Simulation summary

compound  space group  system  theory  remark  result
Ca-Cu-Ga compound Ca3Cu8Ga3  P-1, #2  Hf_{Ca} (15-fold site), 1 in every 6 substituted  GGA-PBEsol  -  substitution energy E_sub -0.20 eV
K2PbSeTe  P21/m  -  TASK  -  directional harmonic mean hole mass ⟨1/m_h*⟩⁻¹ 0.888 m_0
Hf-Fe-Ni compound Hf6Fe5Ni  Immm, #71  (001) surface, 13.2 Å thick layer  HSE  -  DOS near E_F (about ±0.2 eV) 0.514 states/eV per atom
In3GaAs3Sb  P1, #1  In_{Sb} (q = 0), 32-atom host supercell, chemical potentials taken from the elemental phases  LDA  doubtful: it includes the strain energy of another functional's geometry  E_form 1.34 eV
Zr-Pt-Ni-Zn compound Zr3PtNi2Zn3  P31m, #157  -  r²SCAN  -  a-axis length 6.955 Å; lattice parameter c 3.461 Å
Cd3S2Se  C2/c, #15  -  LAK  doubtful: it includes the strain energy of another functional's geometry  ΔE_f -0.74 eV/atom
wolframite-type InVO4(001) slab  -  7.4 Å thick layer  PBEsol+U  doubtful: it includes the strain energy of another functional's geometry  specific surface energy 1.22 J m⁻²
Ga2S2Te  I4_1md, #109  Sn_{S}, 1 in every 16 substituted  HSE  -  calculated largest E_g near the Fermi energy 1.803 eV; calculated E_LUMO − E_HOMO 1.803 eV
Sc2RhGeSi  C2/m, #12  V_{Ge} (q = 0), 30-atom host supercell, chemical potentials taken from the elemental phases  r²SCAN  -  E_form 3.17 eV
HfTi3N4  C2/m  Zr substituting for Ti (site 2 of 3), 1 in 18  r²SCAN  -  DOS near E_F (about ±0.4 eV) 0.400 states/eV per atom
Y8CTe3S3  R-3m, #166  H_{i} (q = 0), periodic cell with 30 atoms  GGA-PBEsol  -  DOS near E_F (about ±0.4 eV) 0.398 states/eV per atom
Cd6S5Te  C2, #5  -  PET-MAD-S 1.6 (machine-learned potential)  without LO-TO splitting  highest Γ-point phonon frequency 287 cm^-1
dysprosium copper silicide (DyCu2Si2)  I4/mmm, #139  (100) surface, 5.9 Å thick layer  GGA-PBEsol  -  electron spin polarization in an energy window around E_F -73.37 %; largest local magnetic moment (spin contribution) 4.771 μB
strontium lead hydride (SrPbH6)  R-3, #148  -  LDA  doubtful  average volume per atom 11.2 Å^3/atom
Cs8AgAuBr6  Immm  -  MACE-MPA-0 (machine-learned potential)  -  G_H 3.54 GPa; E_Hill 9.17 GPa; highest phonon frequency at q = 0 for the cell used in the calculation 76.82 cm^-1; formation energy referenced to the Cmmm phases of Cs4AuBr3 and Cs4AgBr3 0.764 meV/atom; Poisson's ratio (Voigt–Reuss–Hill average) 0.297; polycrystalline P-wave velocity 1.794 km s⁻¹
gadolinium nickel arsenide (GdNi4As2)  P4_2/mnm, #136  (001) surface, 9.3 Å thick layer  GGA-PBEsol  -  magnetization M 1.01 μ_B/atom